Calculated properties

Within harmonic transition-state theory on optB88-vdW//rev-vdW-DF2, *CHCHCHCCHCO → *CCHCHCCHCO + *H over Ir(111) (remark: the same calculation in rev-vdW-DF2 missed its lab check on barriers) is found to have a log10 of the forward rate constant in s⁻¹ (200 °C) of 9.0, a log10 of the forward rate constant in s⁻¹ (300 °C) of 9.9, a log10 of the forward rate constant in s⁻¹ (400 °C) of 10.5 and a log10 of the backward rate constant in s⁻¹ (300 °C, per site at unit coverages) of 8.5. the transfer of one hydrogen atom from adsorbed Mo(NH)Cl2 to the Mo/N-terminated β-Mo2N(001) surface to leave adsorbed MoNCl2 was studied in harmonic transition-state theory on rev-vdW-DF2 (remark: this method missed its lab check on barriers; the barrier may be too low, as DFT didn't follow the whole path), where its log10 of the forward rate constant in s⁻¹ (200 °C) equals 4.2, its log10 of the forward rate constant in s⁻¹ (300 °C) equals 5.6, its log10 of the forward rate constant in s⁻¹ (400 °C) equals 6.7 and its log10 of the backward rate constant in s⁻¹ (300 °C, per site at unit coverages) equals 3.8. *HCOOH → *HCOO + *H over Ni(111) was studied in harmonic transition-state theory on RPBE//rev-vdW-DF2, where its log10 of the forward rate constant in s⁻¹ (200 °C) equals 9.9, its log10 of the forward rate constant in s⁻¹ (300 °C) equals 10.5, its log10 of the forward rate constant in s⁻¹ (400 °C) equals 10.9, its log10 of the backward rate constant in s⁻¹ (300 °C, per site at unit coverages) equals 6.0 and its log10 of the reaction probability per collision from the gas (300 °C) equals -5.7. Within harmonic transition-state theory on optB88-vdW//rev-vdW-DF2, the reaction CHCHCCH* → C2H2* + CHC* on Mo(110) (remark: the same calculation in rev-vdW-DF2 missed its lab check on barriers) is found to have a log10 of the forward rate constant in s⁻¹ (200 °C) of 8.4, a log10 of the forward rate constant in s⁻¹ (300 °C) of 9.2, a log10 of the forward rate constant in s⁻¹ (400 °C) of 9.8 and a log10 of the backward rate constant in s⁻¹ (300 °C, per site at unit coverages) of 0.6.